RPBE//rev-vdW-DF2 run on surface reaction CH3C(C)CHC(C)C_ads → CH3C(C)CHCC_ads + C_ads over Ru(0001) (remark: not checked against measurements) finished: reaction energy (each species adsorbed separately) = -0.24 eV
rev-vdW-DF2 run on the reaction N(CH3)2* + HI* → HN(CH3)2* + I* on Mo(110) (remark: not checked against measurements) finished: reaction energy (each species adsorbed separately) = -1.69 eV